## Rb3TbF6 (I4/mmm)
HSE06 results
remark: 4f levels left out
calculated band gap: 6.85 eV

## Li2SnS3 (C2/m)
r2SCAN+rVV10 results
bulk modulus: 48 GPa

## half-Heusler LiAlSi
Meep, on r2SCAN with the gap of HSE06 results
wire-grid extinction ratio at 365 nm: 50.5 dB
wire-grid transmittance at 365 nm: 54 %

## LiZnGaO3 (P21)
G₀W₀@r2SCAN results
electrons' onset of fast impact ionisation by G0W0: 12.3 eV
calculated band gap by G0W0, as the ionisation rates use it: 4.93 eV
holes' onset of fast impact ionisation by G0W0: 12.5 eV
lifetime of electrons 15 eV above the conduction bottom by G0W0: 3.50 fs

## Ni2SiO6 (P-31m)
r2SCAN+U+rVV10 results
electrons' least distance to the next band, among the states near their edge: 0.54 eV
electron mass in the lightest direction: 0.55 mₑ
electron mass in the heaviest direction: 0.61 mₑ
distance from the electrons' edge to the other spin's: 0.00 eV
electrons' distance to the next band at their edge: 0.67 eV
holes' least distance to the next band, among the states near their edge: 0.57 eV

## CaB2O4 (P21)
r2SCAN results
bulk modulus: 173 GPa

## PdV4O9 (P4/n)
r2SCAN+U results
calculated least direct gap: 0.72 eV

## Lu2MoO6 (C2/c)
r2SCAN+U results
net magnetic moment: 0.00 μB/atom